DFT results

Formula; Theory; E_rel (start = 0) [eV]
Si: silicon with 2 C and 1 O added, and 1 Si removed, structure d5be4b; PBEsol; -0.52